Calculated properties

wurtzite ZnS alloyed with Cd at 41.7% of the cation sites (stress-free, one quasi-random Zn28Cd20S48 cell) was studied in HSE06 (remark: not checked against measurements), where its open-circuit LA velocity along c, vL^D equals 5.21 km s⁻¹. Within PBEsol, wurtzite AlN with Ca on 25% of the cation sites and Sn on 25% of the cation sites (stress-free, one quasi-random Al24Ca12Sn12N48 cell) (remark: the gap is narrow, which makes responses unsure) is found to have an open-circuit LA velocity along c, vL^D of 7.30 km s⁻¹.